DFT results

Ga3AlN4 [Pm], Si substituting for N (site 3 of 4), 1 in 16 by DFT-LDA (remark: doubtful: the moment doesn't fit the electron count, so bands are partly filled on this k-mesh) -> net spin magnetization integrated over the cell 0.730 μB, maximum site-projected spin moment 0.121 μB
Zr2GeSiO8 [I-4] by DFT-LDA -> calculated largest spacing between adjacent energy levels near the Fermi level 3.957 eV, calculated E_LUMO − E_HOMO 3.957 eV
Ga6AsP2Sb3 [P31m] by PET-MAD-S 1.6 (machine-learned potential) -> formation energy -0.29 eV per atom
ordered InTe0.5Se0.5 [R3m] by PET-OMat-S+D3(BJ) (machine-learned potential) -> incompressibility 26 GPa
Sn3SiGe4 [P-43m] by optB88-vdW -> density of electronic states g(E) within roughly 0.4 eV on either side of the Fermi level 0.074 states/eV per atom
TaNb2Ge6 [C222] by r²SCAN+rVV10 (remark: doubtful: it includes the strain energy of another functional's geometry) -> formation energy -0.31 eV per atom
bcc In(110) surface, slab thickness = 13.4 Å by r2SCAN meta-GGA -> work function 3.90 eV [lab value: In (tetragonal, In type, I4/mmm): work function = 4.08 eV]
RuNiSi2, (110) film, about 8 Å thick, with V for the outermost Ru by DFT (PBEsol) -> net magnetic moment μ 0.20 Bohr magnetons per atom